First-principles data

CoFePd$_6$ (space group #123)
functional: PET-OMat-S (machine-learned potential)
ΔH$_f$: -0.03 eV atom⁻¹

CdGa$_2$ (space group #139)
functional: DFT (PBEsol)
ΔH$_f$: 0.05 eV atom⁻¹

Fe$_2$N$_6$Y (space group #191)
functional: SCAN+rVV10
ΔH$_f$: -0.14 eV atom⁻¹

CdHg$_3$Se$_8$Zn$_4$ (space group #156)
functional: DFT-LDA
remark: doubtful: it includes the strain energy of another functional's geometry
ΔH$_f$: -0.42 eV atom⁻¹

HfS$_{10}$Sn$_3$V (space group #156)
functional: r2SCAN+D3(BJ)
ΔH$_f$: -0.90 eV atom⁻¹

Co4Ag3 (space group I4/mmm)
functional: SevenNet-l3i5 (machine-learned potential)
ΔH$_f$: 0.19 eV atom⁻¹

Ni$_2$Pd$_9$Te (space group #123)
functional: SOGGA11
remark: doubtful: it includes the strain energy of another functional's geometry
ΔH$_f$: -0.08 eV atom⁻¹

AgCaO$_2$ (space group #123)
functional: RPA@r2SCAN
ΔH$_f$: -1.63 eV atom⁻¹

BaPbSe$_3$ (space group #140)
functional: MS-PBEl
remark: doubtful: it includes the strain energy of another functional's geometry
ΔH$_f$: -0.98 eV atom⁻¹

HfIrMn (space group #74)
functional: PET-OMat-S (machine-learned potential)
ΔH$_f$: -0.64 eV atom⁻¹

C$_6$H$_3$I$_2$NO$_3$ (space group #2)
functional: optB88-vdW
remark: doubtful: it includes the strain energy of another functional's geometry
ΔH$_f$: -0.20 eV atom⁻¹

PtRe$_3$ (space group #221)
functional: r2SCAN meta-GGA
ΔH$_f$: -0.07 eV atom⁻¹

Pd$_6$ScTa (space group #65)
functional: r2SCAN meta-GGA
ΔH$_f$: -0.69 eV atom⁻¹

Ag$_2$AlH$_6$Na (space group #225)
functional: HSE06 hybrid DFT
ΔH$_f$: 0.35 eV atom⁻¹

BiNa$_3$Se$_4$ (space group #65)
functional: DFT (PBEsol)
ΔH$_f$: -0.60 eV atom⁻¹

Mg3PbZn2S6 (space group P1)
functional: HSE06 hybrid DFT
remark: doubtful: it includes the strain energy of another functional's geometry
ΔH$_f$: -1.10 eV atom⁻¹